Calculated properties

Formula; Space group; System; Functional; Remark; Result
short-circuited Mo(110)/Hf₀.₅Zr₀.₅O₂(001)/Mo(110) capacitor with a polar Pca2_1 film; -; 8 cation planes thick, ordered alloy, bcc Mo strained to fit the film, abrupt single-domain model, polarization counted from cubic fluorite, polarized from bottom to top, with one O vacancy between cation planes 6 and 7 from the bottom, on a site that is fourfold in the bulk, one per 79 Å², neutral cell; RPBE on r²SCAN+rVV10 geometries; not checked against measurements; vacancy creation energy referred to O₂ at 0 K, with no correction 5.21 eV
a regular In-O bond near the interface of amorphous HfO2 on amorphous InGaZn4O7; -; 0.7 Å into the amorphous InGaZn4O7 from interface 2, total charge 0, reaction: among the atoms of In-O + H2O, a step that breaks Zn-O, O-Hf, Hf-O, Hf-O and O-H and forms In-O, Zn-O, Hf-O and O-H; HSE06; "one path at one site in one model; not checked against measurements"; "E_IS relative to neutral site + H₂O(g) -0.20 eV; E_FS − E(site⁰) − E(H₂O, gas) -0.08 eV"
electron-induced dipolar dissociation of gaseous (SiF₃)₂O into F⁻ and rearranged SiF₃OSiF₂⁺; -; parent molecule: hexafluorodisiloxane; r²SCAN-D4//ωB97X-D3(BJ); not checked against measurements; thermochemical threshold at 0 K 12.00 eV
wurtzite-structure GaN containing 6.25 at.% magnesium and 2.08 at.% molybdenum relative to total cations; -; stress-free, one quasi-random Ga44Mg3MoN48 cell; HSE06; not checked against measurements; "static k value perpendicular to the c-axis at fixed strain 9.85; ε_zz (static, z ∥ c) at constant strain 11.31"
Cu₂O(100) slab with 5.6 bridge-bonded OH per nm² (native Cu oxide model); -; reaction O-H* + Mo(C6H6)2 → O-Mo(C6H6)(C6H6·H)*, 1.43 nm² cell, gas at 10 Pa; transition-state theory on HSE06-D3(BJ)//r²SCAN+rVV10; "r2SCAN+rVV10 missed its lab check on sticking probabilities; a lower path may exist; with estimated vibrations"; common logarithm of the forward reaction rate coefficient (per second, from the adsorbed state) at 250 °C -3.0
interfacial Si dangling bond with two Si and one Ge neighbours at HfO₂/SiO₂ on Si₀.₇₅Ge₀.₂₅(001) coherently strained to Si; -; 0.4 Å into the Si0.75Ge0.25 from interface 1, the upper (001) face of Si0.75Ge0.25 against SiO2, total charge 0, reaction: among the atoms of Si• + HF, a step that breaks Ge-Si, Hf-F and O-H and forms Si-F and Si-H; RPBE; "one path at one site in one model; not checked against measurements"; "initial-state energy relative to the isolated neutral dangling bond and gas-phase HF -1.36 eV; E_FS relative to neutral DB + HF(g) -0.61 eV; reaction energy for infinitely separated reactants and products 0.43 eV"
Ti-substituted Pca2₁ HfO₂, 6.25% of cation sites; -; (111) film at -3% biaxial strain, one quasi-random Hf30Ti2O64 cell, uniform polarization reversal with oxygen crossing the cation planes, through Pbcm; r²SCAN+rVV10; "this method missed its lab check; real films switch at far lower fields"; "homogeneous-switching coercive field from the path's steepest slope, forward 16.1 MV/cm; ideal coercive field from the steepest point of the switching energy profile, backward 15.0 MV/cm"
perovskite SrTiO₃ with 2 Y substituting for Sr and 1 Sr vacancy per 4 formula units; -; lowest arrangement found, stress-free, space group Pm, pseudocubic axes a ≤ b ≤ c; PBEsol on r²SCAN+rVV10 geometries; this method missed its lab check; "high-frequency dielectric constant along a 5.79; ion-clamped dielectric constant along b 5.85; ε_∞ (E ∥ c) 6.14"
monoclinic HfO₂, space group P21/c, with Ti substituted on 18.8% of the cation sublattice; -; stress-free, one quasi-random Hf26Ti6O64 cell; r²SCAN+rVV10; not checked against measurements; "short lattice constant of the pseudocubic cell 5.040 Å; intermediate pseudocubic lattice constant 5.127 Å; longest pseudocubic axis 5.237 Å"
cubic copper; Fm3̄m; foreign Si atom on the (100) crystal face, unreconstructed, with the step along [011], on the vicinal (9 -1 1) surface with terraces 11.4 Å wide, one Si per 7.6 Å of step; PBEsol; not checked against measurements; "step-edge binding energy E_b (most favourable terrace site to most favourable step site, positive for attraction to the step) 0.12 eV; step energy change Δβ per unit length (Si moved from terrace to step) -16 meV/Å; log₁₀(θ_step/θ_terrace) for the most favorable step and terrace sites in the dilute Boltzmann limit at 25 °C 2.1; log₁₀(θ_step/θ_terrace) for the most favorable step and terrace sites in the dilute Boltzmann limit at 200 °C 1.3; log₁₀(θ_step/θ_terrace) for the most favorable step and terrace sites in the dilute Boltzmann limit at 400 °C 0.9"
m-zirconia; -; Si at the Zr position, net spin 1 μB at charge +1 and 0 μB at charge 0, in a metastable form at charge +1; DD-r²SCAN + one-dimensional multiphonon theory with HSE06 coupling; "the host also self-traps holes; from an extrapolated curve; near or past the s-wave limit, so it only shows fast capture; such values missed their lab check badly, and real capture can be far faster"; σ_p (direct multiphonon, 300 K, q = 0) 2.6e-14 cm²
C–O bond scission of adsorbed CO to C* and O* on Mo(110); -; -; harmonic transition-state theory on r²SCAN+rVV10//rev-vdW-DF2; the same calculation in rev-vdW-DF2 missed its lab check on barriers; "200 °C forward rate constant, log10(k/s⁻¹) 3.1; 300 °C forward rate constant, log10(k/s⁻¹) 4.7; 400 °C forward rate constant, log10(k/s⁻¹) 5.8; log10 of the backward rate constant in site⁻¹ s⁻¹ at 300 °C and unit coverages -11.0; log10 of the probability of reaction per surface impingement from the gas at 300 °C 0.0"